DFT results

Task: estimate the DFT (r2SCAN) result for an isolated Yb solute atom in monoclinic Ti8C2N [C2/m, no. 12].
Answer: solution enthalpy ΔH_sol of ytterbium 1.93 eV, heat of solution of ytterbium at its solubility limit 1.93 eV and V(cell with one Yb solute) − V(pristine cell) 8.3 Å^3

Q: What does DFT (r2SCAN) give for a dilute Yb solute in HfTiC [C2/m]?
A: The solution enthalpy ΔH_sol of ytterbium is 1.13 eV, the heat of solution of ytterbium at its solubility limit is 1.13 eV and the V(cell with one Yb solute) − V(pristine cell) is 6.5 Å^3.

Task: estimate the DFT (r2SCAN) result for an isolated Yb solute atom in rhombohedral Hf8C4N [R-3m, no. 166].
Answer: solution enthalpy ΔH_sol of ytterbium 0.91 eV, heat of solution of ytterbium at its solubility limit 0.91 eV and V(cell with one Yb solute) − V(pristine cell) 5.0 Å^3

Q: What does DFT (r2SCAN) give for an isolated Yb solute atom in orthorhombic intermetallic TaNb2W2 [Cmcm, no. 63]?
A: The solution enthalpy ΔH_sol of ytterbium is 2.15 eV, the heat of solution of ytterbium at its solubility limit is 2.15 eV and the V(cell with one Yb solute) − V(pristine cell) is 7.0 Å^3.